Calculated properties

crystal & case & theory & remark & result \\
\hline
aqueous cleavage of the Zn-O bond of Zn(OH)(H2O)2-OZn(OH)(H2O)2 (a cluster model of an oxide of In, Ga, Zn or Sn, such as IGZO or ITO) by acid hydrolysis with H3O⁺ & extra explicit H2O: 3, etchant: 1 mol/L, reaction type: hydrolysis & r2SCAN-D4/SMD//B3LYP-D4 & this method missed its lab check; a structure keeps a stray imaginary mode; includes the metal's uptake of water; the metal may hold too few waters; forms with a further bridge, which can be much lower, were left out & Gibbs free energy of association of the separated reactants into the reactant complex at 25 °C -48.5 kJ mol⁻¹ \\
a-SiC:H (42 at.% H, Si₄₀C₄₄H₆₀) & reaction Si-H + HCl → Si-Cl + H2 of one molecule with one Si-H bond, at one 1.48 Å bond picked as typical, with the attacked Si bonded to H at 1.48, C at 1.85, C at 1.87 and C at 1.89 Å, and the leaving H to 1 Si, in the product & r2SCAN+rVV10 & the glass is a bond-switching model & net charge on the attacked Si by Bader partitioning 2.79 e; net atomic charge of the molecule's Cl from Bader analysis -0.77 e \\
TiO₂(101) (anatase, clean surface) & Cl atom (in Cl3MoO; bonded to Mo; Cl-Mo 2.25 Å) of reacted MoOCl4 (split into Cl3MoO (on O and Ti) and Cl (on Ti)), coverage 0.86 × 10¹⁴ cm⁻² & r2SCAN+rVV10 & other products may be lower & perpendicular height above the outermost heavy atom of the adsorbate-free substrate 2.5 Å \\
surface reaction chain-C6(ads) → 2 CCC(ads) on the Si-terminated (101̄2) surface of TaSi₂ & chain-C6: a chain of bare carbon atoms & r2SCAN+rVV10//rev-vdW-DF2 & the same calculation in rev-vdW-DF2 missed its lab check; the surface itself rearranges; a much lower path may exist & forward activation barrier from the adsorbed reactant 1.60 eV \\